Simulation summary

We ran HISS on an O vacancy with added 2 H near the interface of amorphous SiO2 on amorphous InGaZnO4 (model 2) (1.7 Å into the amorphous SiO2 from interface 1) (remark: one site in one model; a metastable level in HSE06; the passivant doesn't stay bonded at the defect; includes a wider rearrangement of the stack; its depth differs with its charge; the same calculation in HSE06 missed its lab check) and found that its +3/+2 CTL referenced to the VBM of amorphous InGaZnO₄ is 0.81 eV and its +2/0 CTL referenced to the VBM of amorphous InGaZnO₄ is 2.50 eV.
We ran DFT-r2SCAN on C on O's site with added F near the interface of amorphous Al2O3 on amorphous InGaZnO4 (1.2 Å into the amorphous InGaZnO4 from interface 1) (remark: one site in one model; one charge is only metastable; a nearby site is lower; a lower state of another sort isn't counted; includes a wider rearrangement of the stack; the same calculation in HSE06 missed its lab check) and found that its +3/+2 CTL referenced to the VBM of amorphous InGaZnO₄ is 3.12 eV.